| crystal | symmetry | system | functional | remark | result |
|---|---|---|---|---|---|
| TaPO5 | P4/nmm | arsenic substitutional on phosphorus, 1/8 substitution | MS0 | doubtful: it includes the strain energy of another functional's geometry | substitution energy 4.4 eV |
| CdZn2SeTe2 | I-4m2 | (100) slab, 6.4 Å thin film | HSEsol | doubtful: it includes the strain energy of another functional's geometry | surface energy 0.3 J/m² |
| Sr3MgIn2 | - | (110) film, roughly 9 Å in thickness, outermost In sites occupied by Sn | SOGGA | - | density of states within about 0.2 eV of the Fermi level 0.629 states/eV per atom |
| Ca9In4 | I4/m | - | PBEsol | - | elastic constant C33 57.43 GPa; elastic constant C44 19.35 GPa; Poisson's ratio (Hill average) 0.321; longitudinal speed of sound in a polycrystal 3.684 km/s; transverse speed of sound in a polycrystal 1.890 km/s; elastic Debye temperature 199.0 K |
| Sc3Cu4Si2 | P-62m | (10-10) surface, 11.0 Å film | WC | - | work function 3.2 eV |
| CrP4 | C2/c | (001) surface, 7.9 Å film | HSE06 | doubtful: it includes the strain energy of another functional's geometry | surface energy 0.5 J/m² |
| Ba2Pd3Ga4Sn | C222 | neutral interstitial hydrogen, 30-atom supercell, elemental reference states | PBEsol | - | formation energy -0.1 eV |
| WMoCu2Al8 | P312 | neutral Mo-on-Cu antisite (next to 9 Al and 3 W), 36-atom cell, from the pure elements | LDA | doubtful: it includes the strain energy of another functional's geometry | formation energy -1.5 eV |
| La3Co3Ni3As5P | Cmme | close pair | r2SCAN+rVV10 | - | density of states within about 0.4 eV of the Fermi level 0.546 states/eV per atom; interaction energy of the pair (negative for attraction) -0.069 eV |
| Mg2Sn5 | P4/mbm | (100) surface, 15.6 Å film | PBEsol | - | work function 3.9 eV |
| Ir3Sn4 | R-3m | (10-11) slab, 7.1 Å thin film | r²SCAN | - | surface energy 1.0 J/m² |
| HfZn3Ga3 | R-3m | - | PBEsol | - | density of states within about 0.4 eV of the Fermi level 0.289 states/eV per atom; shear modulus (Hill average) 50.79 GPa; Young's modulus (Hill average) 127.9 GPa; elastic constant C11 188.4 GPa; elastic constant C12 57.12 GPa; elastic constant C13 39.49 GPa |
| SnGeSi4 | I-4m2 | - | optB86b-vdW | doubtful: it includes the strain energy of another functional's geometry | formation energy 0.1 eV per atom |
| ordered Mo0.5W0.5B2 | Cm | - | PBEsol | - | density of states within about 0.4 eV of the Fermi level 0.287 states/eV per atom |
| Y2CI2 | P-3m1 | neutral Y vacancy, 45-atom cell | r2SCAN+D3(BJ) | doubtful: differences from other cells or methods may come from unequal k-meshes, smearings or other settings | largest spin moment on one atom 0.606 μB |
| TiMnFePt | F-43m | neutral vacancy on the iron sublattice, 32 atoms per supercell | PBEsol+DMFT | - | largest lasting moment of a d shell in the paramagnet 3.633 μB; largest instantaneous moment of a d shell 3.772 μB |
| CaLa4Te5 | I4/m | P substituting for Te (next to 1 Ca and 5 La), 1 in 15 | MS-PBEl | - | density of states within about 0.4 eV of the Fermi level 0.532 states/eV per atom |
| Y2Rh3Si | P63/mmc | neutral rhodium antisite on the yttrium site, 36-atom supercell, elemental reference states | r2SCAN+SOC | doubtful: it includes the strain energy of another functional's geometry | formation energy 1.7 eV |
| NiAg2CuIr3 | Cm | - | r²SCAN | - | density of states within about 0.4 eV of the Fermi level 0.981 states/eV per atom; energy of mixing from NiAg2Cu4 and NiAg2Ir4 in the Cm structure 26.30 meV/atom |
| SrRh2O6 | P-31m | (11-20) slab, 7.8 Å thin film | HSE06 | doubtful: this k-mesh is coarse for a metal | work function 6.1 eV |
| CsZnAs | C2/m | silicon substitutional on arsenic, 1/12 substitution | r²SCAN | - | substitution energy 2.2 eV |
| ordered SiSe0.75S0.25 | C2 | - | LDA | doubtful: it relaxed to a cell whose proportions differ from the given one's by over 8% | volume 24 Å³ per atom |
| HfGe2Si3N8 | R-3m | neutral Si-on-Ge antisite, 28-atom cell | PBEsol | - | computed widest gap near the Fermi level 1.026 eV; computed gap between filled and empty levels 1.026 eV |
| hR24-WB3 | R-3m | - | rMS-RPBEl | - | density of states within about 0.4 eV of the Fermi level 0.091 states/eV per atom |